Compound & System & Functional & Remark & Result \\
\hline
Ni_Ta in a-Ni₅₀Ta₅₀ & site-averaged & RPBE on r2SCAN geometries & not checked against measurements; a learned potential made the glass; only 2 sites gave a value; sites were chosen for an easy hop of the host's atom & E_bind to an adjacent Ta vacancy (> 0 for attraction) -0.42 eV; E_m into a neighbouring V_Ta 0.52 eV \\
B_Ta in a-Ta₃₉Al₁₄N₄₇ & site-averaged & PBEsol on r2SCAN geometries & not checked against measurements; a learned potential made the glass; only 1 site gave a value; sites were chosen for an easy hop of the host's atom & E_bind to an adjacent Ta vacancy (> 0 for attraction) -0.52 eV; ΔE_a vs Ta self-diffusion, vacancy hop (barrier difference − binding) 0.11 eV \\
Y_Ta in a-TaB₂ & site-averaged & RPBE on r2SCAN geometries & not checked against measurements; a learned potential made the glass; sites were chosen for an easy hop of the host's atom & E_bind to an adjacent Ta vacancy (> 0 for attraction) 0.28 eV; E_m into a neighbouring V_Ta 1.23 eV; ΔE_a vs Ta self-diffusion, vacancy hop (barrier difference − binding) -0.89 eV \\
Bi_Ta in a-TaC & site-averaged & r²SCAN & not checked against measurements; a learned potential made the glass; some hops don't start from their lowest state; some hops differ from the host atom's; sites were chosen for an easy hop of the host's atom & E_bind to an adjacent Ta vacancy (> 0 for attraction) 0.93 eV \\
K_Ta in a-TaC & site-averaged & PBEsol on r2SCAN geometries & not checked against measurements; a learned potential made the glass; some hops differ from the host atom's; sites were chosen for an easy hop of the host's atom & E_bind to an adjacent Ta vacancy (> 0 for attraction) 1.57 eV \\
Zn on Ta's site in amorphous Ta75Si25 & mean over sites & r²SCAN & not checked against measurements; a learned potential made the glass; sites were chosen for an easy hop of the host's atom & E_bind to an adjacent Ta vacancy (> 0 for attraction) 0.15 eV \\
Sn_Ta in a-Ni₅₀Ta₅₀ & site-averaged & r²SCAN & not checked against measurements; a learned potential made the glass; only 2 sites gave a value; sites were chosen for an easy hop of the host's atom & E_bind to an adjacent Ta vacancy (> 0 for attraction) 0.56 eV; E_m into a neighbouring V_Ta 0.26 eV \\
Ir_Ta in a-TaN & site-averaged & PBEsol on r2SCAN geometries & not checked against measurements; a learned potential made the glass; only 1 site gave a value; sites were chosen for an easy hop of the host's atom & E_bind to an adjacent Ta vacancy (> 0 for attraction) -0.34 eV; ΔE_a vs Ta self-diffusion, vacancy hop (barrier difference − binding) -0.76 eV \\